## Cd3Ag2Zn (space group Cmmm)
MACE-MPA-0 (machine-learned potential) results
min. optical phonon freq. at Γ (imag. as negative): 43.24 cm⁻¹

## Ti<sub>4</sub>CoCu<sub>8</sub>Al<sub>3</sub> (space group P4/mmm), under 12 GPa pressure
r²SCAN results
V/N: 12.4 Å³/atom